Computed values

Compound; Space group; Case; Functional; Remark; Result
ordered In0.6Ga0.4P0.2Sb0.8; Imm2; (010)-oriented surface, film 8.8 angstroms in thickness; HSE06; -; computed band gap 0.61 eV
Cu3Au-type TiPt3; -; Co dopant on a Pt site (Co(Pt)), 1 in every 24 substituted; r2SCAN; -; "lattice parameter a 3.907 Å; average of the 12 shortest interatomic distances from the doping site 2.711 Å; atomic volume change ΔΩ/Ω0 -1.032 %"
InAl5As6; C2; -; HSE06; -; "computed largest Eg near the Fermi energy 2.107 eV; computed electronic gap between occupied and empty levels 2.107 eV"
Zn8SSe7; P3m1; neutral Zn vacancy (site 8 of 8), 48-atom cell, from the pure elements; r²SCAN+D3(BJ)-ATM; -; formation energy 4.20 eV
Ag2AuVS4; I-42m; neutral Au-site vacancy (v(Au)), supercell size: 32 atoms, reference: pure elements; r2SCAN; -; formation energy 0.15 eV
NbWS3Se; P3m1; Sb dopant on a S site (Sb(S)) (site 2 of 6), 1 in every 24 substituted; BEEF-vdW; doubtful: the cells may differ in a second way, such as a distortion that only some of them made, so their differences needn't come from the stated change; N(E) within ~0.4 eV of EF 0.469 states/eV per atom
Ru4Pt; P6_3/mmc; (10-10)-oriented surface, film 9.4 angstroms in thickness; r²SCAN+rVV10+SOC; -; N(E) within ~0.2 eV of EF 1.212 states/eV per atom
NaAgGa2Te4; I-4; -; HSE06; -; hole effective mass (harmonic mean over directions) 0.319 mₑ